First-principles data

With r2SCAN molecular dynamics, we obtain for one impact of a neutral 50 eV Ar atom on low-quartz SiO2(0001) with 5.6 HF per nm² in addition to 9.7 geminal silanols per nm² (normal incidence, aimed 0.1 Å from the highest Si atom, on a line passing 0.63 Å from O 3.1 Å above the top and 0.63 Å from H 2.6 Å above the top, slab at 0 K, depth measured below the host's highest atom, negative above it) (remark: the total energy wasn't well conserved; one trajectory, not a mean) a projectile KE after 0.8 fs of 49.99 eV, a projectile KE after 5 fs of 49.82 eV, a projectile KE after 9.2 fs of 48.15 eV, a projectile KE after 13.5 fs of 39.07 eV, a projectile KE after 16.1 fs of 29.45 eV and a projectile KE after 19.1 fs of 21.85 eV.
Calculations on one impact of a neutral 25 eV Ar atom on hydroxylated monoclinic HfO2(-111), with 2.3 terminal OH and 2.3 bridging OH per nm², after adding 6.1 HF per nm² (θi = 0°, aimed at a spot 0.1 Å from the highest-lying Hf atom, trajectory line 1.56 Å from H lying 0.9 Å above the top and 1.62 Å from H lying 0.8 Å above the top, T = 0 K, depth counted down from the host's highest atom, negative above it) with r2SCAN molecular dynamics (remark: the total energy wasn't well conserved; one trajectory, not a mean) yield a projectile KE after 1.2 fs of 25.02 eV, a projectile KE after 7.1 fs of 24.89 eV, a projectile KE after 13 fs of 23.90 eV, a projectile KE after 19 fs of 18.63 eV, a projectile KE after 22.9 fs of 11.82 eV and a projectile KE after 28.7 fs of 5.20 eV.
Calculations on one impact of a neutral 25 eV Ar atom on TiN(111), with a full layer of O in the places of the next N (incident along the normal, on a line that passes 0.46 Å from O 0.9 Å above the top and 1.34 Å from Ti at the top, slab at 0 K, depths below the host's highest atom, negative above it) with r2SCAN molecular dynamics (remark: one trajectory, not a mean) yield a projectile KE after 1.2 fs of 25.02 eV, a projectile KE after 7.1 fs of 24.85 eV, a projectile KE after 13 fs of 23.20 eV, a projectile KE after 20.4 fs of 13.80 eV, a projectile KE after 23.1 fs of 9.60 eV and a projectile KE after 32.2 fs of 3.10 eV.
With r2SCAN molecular dynamics, we obtain for one impact of a neutral 25 eV He atom on bare (100) face of W (incidence ⊥ surface, two top-layer W atoms 1.81 and 1.89 Å off the incident axis, slab T = 0 K, depth from the top host atom (+ below, − above)) (remark: the total energy wasn't well conserved; one trajectory, not a mean) a projectile KE after 0.4 fs of 24.94 eV, a projectile KE after 2.3 fs of 24.81 eV, a projectile KE after 4.1 fs of 24.49 eV, a projectile KE after 6 fs of 23.79 eV, a projectile KE after 8 fs of 22.24 eV and a projectile KE after 10 fs of 20.11 eV.
With r2SCAN molecular dynamics, we obtain for one impact of a neutral 5 eV Cl atom on Si(100)-(2×1), with one Cl on each dimer atom (incident along the normal, on a line that passes 1.91 Å from Si 1.2 Å below the top and 0.14 Å from Si 2.5 Å below the top, slab at 0 K, depths below the host's highest atom, negative above it) (remark: one trajectory, not a mean) a projectile KE after 75.3 fs of 5.19 eV, a projectile KE after 87.1 fs of 4.79 eV, a projectile KE after 101.7 fs of 1.62 eV, a projectile KE after 104.7 fs of 1.09 eV, a projectile KE after 182.7 fs of 0.39 eV and a projectile KE after 224.7 fs of 0.10 eV.